DFT results

Formula & Space group & Case & Method & Remark & Result \\
\hline
(11-20) BaSr2Cu surface & R-3m & 10.9 Å film & DFT-PBEsol & - & density of states within about 0.2 eV of the Fermi level 1.332 states/eV per atom \\
(0 1 0) FePt3Ni4 surface & Immm & 5.6 Å film & r²SCAN+rVV10 & - & density of states within about 0.2 eV of the Fermi level 1.028 states/eV per atom; largest spin moment on one atom 3.535 μB \\
BaMgZn2Ga2 & P-3m1 & - & DFT (LDA) & - & density of states within about 0.2 eV of the Fermi level 0.448 states/eV per atom \\
(0 0 1) Ca3IrSn3 surface & C2/m & 14.3 Å film & DFT-PBEsol & - & density of states within about 0.2 eV of the Fermi level 0.649 states/eV per atom \\
Sr4Mg3Zn2 & - & (110)-oriented film, about 8 Å thick (on the ordered crystal's own axes) & DFT-r2SCAN & - & density of states within about 0.2 eV of the Fermi level 0.922 states/eV per atom \\
(0 0 1) In4Bi surface & C2/m & 11.0 Å film & DFT (LDA) & - & density of states within about 0.2 eV of the Fermi level 0.548 states/eV per atom \\
TaMoSe4 & Pm & - & optPBE-vdW & - & density of states within about 0.2 eV of the Fermi level 0.554 states/eV per atom \\
(1 0 0) YbAu2Si2 surface & I4/mmm & 6.4 Å film & SG4 & doubtful & density of states within about 0.2 eV of the Fermi level 0.428 states/eV per atom \\
HfAg3 & P4/nmm & (100) surface, 8.0 Å film & DFT-r2SCAN & - & density of states within about 0.2 eV of the Fermi level 0.469 states/eV per atom \\
(1 0 0) HfMoGe surface & Pnma & 13.9 Å film & rMS-RPBEl & - & density of states within about 0.2 eV of the Fermi level 0.516 states/eV per atom \\
Ni5Ge & - & (100)-oriented film, about 11 Å thick, with Pd for the outermost Ni & HISS & - & density of states within about 0.2 eV of the Fermi level 0.228 states/eV per atom; spin polarisation near the Fermi level 9.77 %; largest spin moment on one atom 0.898 μB \\
Co & Fm-3m & (111) surface, 6.0 Å film & DFT-PBEsol & - & density of states within about 0.2 eV of the Fermi level 1.297 states/eV per atom; spin polarisation near the Fermi level -77.89 %; largest spin moment on one atom 1.732 μB; orbital moment of the most magnetic element 0.077 μB \\
TiIrZn2 & P21/m & - & DFT (LDA) & - & density of states within about 0.2 eV of the Fermi level 0.424 states/eV per atom \\
WMoIrAg & - & (001)-oriented film, about 10 Å thick (on the ordered crystal's own axes) & DFT-PBEsol & - & density of states within about 0.2 eV of the Fermi level 1.016 states/eV per atom \\
(0 0 1) YIr4Ga6 surface & I-42m & 9.2 Å film & DFT (LDA) & - & density of states within about 0.2 eV of the Fermi level 0.531 states/eV per atom \\
WMoGe2 & - & (11-20)-oriented film, about 10 Å thick, with C for the outermost Ge & DFT-r2SCAN & - & density of states within about 0.2 eV of the Fermi level 0.459 states/eV per atom \\
(1 1 0) Zr2Ni2GeSb surface & I-42d & 4.2 Å film & HISS & - & density of states within about 0.2 eV of the Fermi level 0.815 states/eV per atom \\
MgCdSSe & P4/mmm & - & DFT (LDA) & - & density of states within about 0.2 eV of the Fermi level 0.117 states/eV per atom \\
NbRuGe & P-6m2 & (11-20) surface, 8.5 Å film & DFT-r2SCAN & - & density of states within about 0.2 eV of the Fermi level 0.789 states/eV per atom \\
Y2ZnGa3 & P3m1 & - & DFT-r2SCAN & - & density of states within about 0.2 eV of the Fermi level 0.458 states/eV per atom \\
(1 0 0) SrAg4 surface & I4/mmm & 4.3 Å film & DFT (LDA) & doubtful & density of states within about 0.2 eV of the Fermi level 0.204 states/eV per atom \\
MgYCu2 & Fm-3m & (110) surface, 4.6 Å film & MGGAC & doubtful & density of states within about 0.2 eV of the Fermi level 0.995 states/eV per atom \\
CaAuAl & P4/nmm & - & WC & - & density of states within about 0.2 eV of the Fermi level 0.516 states/eV per atom \\
Ta5Sn & - & (010)-oriented film, about 14 Å thick ({110} on the underlying cubic axes), with W for the outermost Ta & optB88-vdW & - & density of states within about 0.2 eV of the Fermi level 0.799 states/eV per atom \\
ZrCuGeAs & P4/nmm & - & DFT (LDA) & - & density of states within about 0.2 eV of the Fermi level 0.160 states/eV per atom \\
(1 0 0) Ti3Sn2N5 surface & C2/m & 20.0 Å film & DFT (LDA) & - & density of states within about 0.2 eV of the Fermi level 0.253 states/eV per atom \\
(0 0 1) ZrPtSi2 surface & Cmcm & 3.9 Å film & HISS & - & density of states within about 0.2 eV of the Fermi level 0.350 states/eV per atom \\
Ta3WRu2 & - & (101)-oriented film, about 9 Å thick ({310} on the underlying cubic axes) & N12 & - & density of states within about 0.2 eV of the Fermi level 0.878 states/eV per atom \\
iridium (Ir) & - & (0001)-oriented film, about 13 Å thick, with Pt for the outermost Ir & HISS+SOC & - & density of states within about 0.2 eV of the Fermi level 0.891 states/eV per atom \\
(1 0 0) Ag4Al5 surface & P-1 & 8.1 Å film & DFT-PBEsol & doubtful & density of states within about 0.2 eV of the Fermi level 0.440 states/eV per atom \\
(0 0 1) YbNi4As2 surface & P42/mnm & 3.7 Å film & DFT-PBEsol & - & density of states within about 0.2 eV of the Fermi level 2.308 states/eV per atom \\
Y2Rh2In & Immm & - & DFT-r2SCAN & - & density of states within about 0.2 eV of the Fermi level 0.582 states/eV per atom \\